Calculated properties

| compound | space group | method | result |
|---|---|---|---|
| thio-LISICON Li4GeS4 | - | DFT-r2SCAN | closest Ge–S contact distance 2.21 Å; closest Li–S contact distance 2.41 Å |
| tetragonal BaAg6Zn2 | P4/mmm | DFT-r2SCAN | distance between nearest zinc atoms 2.67 Å; closest Ag–Zn contact distance 2.68 Å; distance between nearest silver atoms 2.83 Å; closest Ba–Ag contact distance 3.53 Å |
| trigonal TlCuTiF6 | P-31c | DFT-r2SCAN | closest Ti–F contact distance 1.89 Å; closest Cu–F contact distance 2.19 Å; closest Tl–F contact distance 2.80 Å |
| tetragonal Ca4Sb2S | I-42d | r2SCAN+rVV10 | closest Ca–S contact distance 2.94 Å; closest Ca–Sb contact distance 3.05 Å |
| rhombohedral LuAu3Al7 | R-3c | DFT-r2SCAN | closest Au–Al contact distance 2.57 Å; closest Lu–Au contact distance 3.21 Å |
| hexagonal Sc3Ru2PdIn3 | P-62m | DFT-r2SCAN | closest Pd–In contact distance 2.71 Å; closest Ru–In contact distance 2.77 Å; closest Sc–Ru contact distance 2.88 Å |
| cubic SrSn3Cl8 | Pm-3m | r2SCAN+rVV10 | closest Sn–Cl contact distance 2.98 Å; closest Sr–Cl contact distance 2.99 Å |
| monoclinic NdCrOS2 | C2/m | DFT-r2SCAN | closest Cr–O contact distance 1.96 Å; closest Nd–O contact distance 2.33 Å; closest Cr–S contact distance 2.43 Å |
| tetragonal PdAuZn6 | P4/mmm | DFT-r2SCAN | closest Pd–Zn contact distance 2.70 Å; distance between nearest zinc atoms 2.70 Å; closest Au–Zn contact distance 2.72 Å |
| orthorhombic SrInGe | Pnma | DFT-r2SCAN | closest In–Ge contact distance 2.80 Å; closest Sr–Ge contact distance 3.25 Å |
| triclinic C24H22Cl2N4O6 | P-1 | r2SCAN+rVV10 | closest H–N contact distance 1.04 Å; closest C–H contact distance 1.08 Å; closest C–O contact distance 1.25 Å; closest C–N contact distance 1.31 Å; distance between nearest carbon atoms 1.38 Å; closest C–Cl contact distance 1.74 Å |
| YPd4Au | F-43m | DFT-r2SCAN | distance between nearest palladium atoms 2.63 Å; closest Pd–Au contact distance 3.10 Å; closest Y–Pd contact distance 3.10 Å |
| monoclinic Sc8Co2Sn | C2/m | DFT-r2SCAN | closest Sc–Co contact distance 2.51 Å; closest Sc–Sn contact distance 3.11 Å |
| orthorhombic RbAgCdS2 | Cmme | r2SCAN+rVV10 | closest Ag–S contact distance 2.36 Å; closest Cd–S contact distance 2.59 Å; closest Rb–S contact distance 3.41 Å |
| monoclinic Ba2Nd2Co4O11 | P2/m | r2SCAN+U | closest Co–O contact distance 1.81 Å; closest Nd–O contact distance 2.53 Å; closest Ba–O contact distance 2.78 Å |
| orthorhombic Ta4Ga2C | Pbam | DFT-r2SCAN | closest Ta–C contact distance 2.16 Å; distance between nearest gallium atoms 2.70 Å |